First-principles data

formula & symmetry & method & bulk modulus [GPa] \\
\hline
In$_6$PtRh$_7$Sc$_2$ & Pm & PET-OMat-S (machine-learned potential) & 144 \\
Fe$_4$Ni$_5$ & I4/mmm & EAM (force field) & 276 \\
AgHg$_2$Pd$_4$ & Immm & SevenNet-l3i5 (machine-learned potential) & 126 \\
Cu$_2$LaNi & R3m & PET-OMat-S (machine-learned potential) & 79 \\
Cu$_5$Sc$_6$Zn & Cmmm & PET-MAD-S 1.6 (machine-learned potential) & 81 \\
Ca$_6$SeTe$_4$S & No. 12 & PBEsol & 45 \\
In$_4$S$_3$Se$_5$ & Cm & rVV10 & 36 \\
BaH$_6$MgSr & P3m1 & PET-OMAD-S+D3(BJ) (machine-learned potential) & 46 \\